Computed values

SrMg4O5 [P21/m]
functional: r2SCAN
volume: 11.6 Å³/atom

CuFe2Ge [P4/mmm, No. 123]
functional: r2SCAN
volume: 12.3 Å³/atom

ScLa3O6 [R-3, No. 148]
functional: r2SCAN
volume: 16.5 Å³/atom

CrTeI [I4_1md, No. 109]
functional: r²SCAN+rVV10
volume: 29.4 Å³/atom

RuLaSiO5 [C2/c, No. 15]
functional: r2SCAN
volume: 12.3 Å³/atom

BeCoS2 [R3m]
functional: r2SCAN
volume: 16.2 Å³/atom

ordered Zr0.5Ti0.5MnGe [Pmc2_1, No. 26]
functional: r2SCAN
volume: 16.1 Å³/atom

Hf3O4H4 [C2/m, No. 12]
functional: r2SCAN
volume: 8.7 Å³/atom